Calculated properties

H interstitial near the a-SiO2/β-Ga2O3(-201) interface, 5.2 Å into the β-Ga2O3 from interface 2, bonded to 1 O at charge +1, bonded to 2 Ga at charge -1 by HISS (remark: one site in one model; shallow levels aren't counted; its depth differs with its charge) → lowest-formation-energy charge state, EF at VBM of β-Ga2O3 1 e, stable charge with the Fermi level at the CBM of β-Ga2O3 -1 e
Sn on Ga's site near the interface of amorphous Al2O3 on β-Ga2O3(-201), β-Ga2O3, 0.5 Å from interface 1 by HISS (remark: one site in one model; shallow levels aren't counted) → lowest-formation-energy charge state, EF at VBM of β-Ga2O3 1 e, stable charge with the Fermi level at the CBM of β-Ga2O3 -1 e